Task: estimate the r²SCAN result for Au2 C1 Ir1 La8 in P-1, no. 2.
Answer: electric field gradient (EFG) Vzz at carbon nuclei 0.91 ×10²¹ V/m² and asymmetry parameter of the electric field gradient at C 0.43